First-principles data

hexagonal Zr5BSn3 (No. 193), neutral Sn vacancy, 36-atom cell, from the pure elements by r2SCAN -> E_f 3.68 eV
orthorhombic RbBeCl3 (No. 36), neutral F interstitial, 30-atom cell, from the pure elements by LAK (remark: doubtful: it includes the strain energy of another functional's geometry) -> E_f -1.31 eV
trigonal Zr6RuTe2 (No. 157), neutral Zr vacancy (13-fold site), 27-atom cell, from the pure elements by r2SCAN -> E_f 1.76 eV
MnAsSe4, neutral Mn vacancy in a sheet, 36-atom cell, from the pure elements by PET-OMat-S (machine-learned potential) -> E_f 3.91 eV
monoclinic Sr3MgCu3 (No. 11), neutral Cu vacancy (9-fold site), 28-atom cell, from the pure elements by PET-OMat-S (machine-learned potential) -> E_f 0.32 eV
trigonal Ti5MoC4Si2 (No. 156), neutral Si vacancy (next to 6 Ti), 48-atom cell, from the pure elements by r2SCAN+SOC (remark: doubtful: it includes the strain energy of another functional's geometry) -> E_f 2.12 eV
Ti2Co (I4/mcm), neutral Ti-on-Co antisite, 24-atom cell, Co-rich by PBEsol -> E_f 2.39 eV
rhombohedral TaNbMo2C3 (No. 160), neutral C vacancy (next to 3 Mo and 3 Nb), 28-atom cell, from the pure elements by MACE-MPA-0 (machine-learned potential) -> E_f -0.48 eV
tetragonal LaCu4AsP2 (No. 129), neutral As vacancy, 32-atom cell, from the pure elements by PBEsol -> E_f 1.93 eV
monoclinic silver bismuth tungstate (No. 12), neutral W self-interstitial, 24-atom cell, from the pure elements by vdW-DF2 (remark: doubtful: it includes the strain energy of another functional's geometry) -> E_f 3.81 eV
tetragonal Ge5Si7 (No. 115), neutral Ge-on-Si antisite (site 2 of 4), 48-atom cell, Ge-rich by LDA (remark: doubtful: it includes the strain energy of another functional's geometry) -> E_f 0.00 eV
rhombohedral Ti2WTa2C5 (No. 160), neutral C self-interstitial, 40-atom cell, from the pure elements by PET-OMat-S (machine-learned potential) -> E_f 5.36 eV
Ag14SnGe (Amm2), neutral Ag vacancy (site 5 of 7), 32-atom cell, from the pure elements by PET-MAD-S 1.6 (machine-learned potential) -> E_f 0.99 eV
orthorhombic LaYRu2Zn (No. 44), neutral Y vacancy, 30-atom cell, from the pure elements by r2SCAN+SOC (remark: doubtful: it includes the strain energy of another functional's geometry) -> E_f 2.82 eV
monoclinic Y6AsSe5 (No. 12), neutral As-on-Se antisite (site 2 of 3), 36-atom cell, from the pure elements by MACE-MPA-0 (machine-learned potential) -> E_f 0.15 eV
YbIr2 (Fd-3m), neutral N interstitial, 24-atom cell, Ir-rich by r2SCAN -> E_f 0.63 eV
tetragonal CoCuIn2 (No. 123), neutral Co vacancy, 32-atom cell, from the pure elements by r2SCAN -> E_f -0.59 eV
LiH3NI (P21), neutral H vacancy (site 3 of 3), 24-atom cell, from the pure elements by rVV10 -> E_f 2.50 eV
orthorhombic Ti4ZnN2 (No. 63), neutral Ti vacancy (14-fold site), 42-atom cell, from the pure elements by HSE06 (remark: doubtful: it includes the strain energy of another functional's geometry) -> E_f 3.54 eV
RhZn7 (Fm-3m), neutral Zn vacancy (next to 12 Zn), 32-atom cell, Rh-rich by vdW-DF-cx (remark: doubtful: it includes the strain energy of another functional's geometry) -> E_f 0.41 eV
La8SiBi5 (I-4), neutral O interstitial, 28-atom cell, from the pure elements by HSE06 (remark: doubtful: it includes the strain energy of another functional's geometry) -> E_f -4.56 eV
triclinic Hf4SSe4Te3 (No. 1), neutral Se vacancy (site 2 of 4), 24-atom cell, from the pure elements by PET-OMat-S (machine-learned potential) (remark: doubtful: it includes the strain energy of another functional's geometry) -> E_f 3.37 eV
tetragonal In4Sn5 (No. 139), neutral In vacancy, 27-atom cell, In-rich by r2SCAN -> E_f 0.21 eV
rhombohedral Y8As3PS4 (No. 166), neutral S vacancy (site 2 of 2), 32-atom cell, from the pure elements by PBEsol -> E_f 4.47 eV